tetradymite-type Sb2SeTe2 (space group R-3m), (11-20) biaxial strain, ε∥ = -3%, ε⊥ = 0 by PET-OMAD-S+D3(BJ) (machine-learned potential) → energy relative to the unstrained cell 19.45 meV/atom, mean in-plane stress, positive in tension -4.188 GPa
Zr5Fe (space group C2/m) by EAM (force field) → bulk modulus 109 GPa
NiCd3 (space group Pm-3m) by GGA-PBEsol → density of states within about 0.2 eV of the Fermi level 0.422 states/eV per atom, mean Fermi velocity 8.438 10⁵ m/s, shear modulus (Hill average) 30.76 GPa, Young's modulus (Hill average) 83.61 GPa, elastic constant C11 120.8 GPa, elastic constant C12 87.96 GPa
CaCuO2 (space group P4/mmm), +1.8% shear strain between [001] and [100] by HSE06 → density of states within about 0.2 eV of the Fermi level 0.139 states/eV per atom, energy relative to the unstrained cell 0.431 meV/atom, shear stress 0.643 GPa
Zr2TiPt4Si4 (space group Immm) by r²SCAN → density of states within about 0.4 eV of the Fermi level 0.335 states/eV per atom
chromium diarsenide (space group P-6m2) by vdW-DF → bulk modulus 75 GPa
GaAl6NAs6 (space group Cm), lattice parameters set to GaAl6NP6 values by GGA-PBEsol (remark: doubtful: the gap is so narrow that the bands may be inverted) → mean electron mass 0.17 electron masses
V5CuC2 (space group Immm) by PET-MAD-S 1.6 (machine-learned potential) (remark: without LO-TO splitting) → top optical phonon 659 cm⁻¹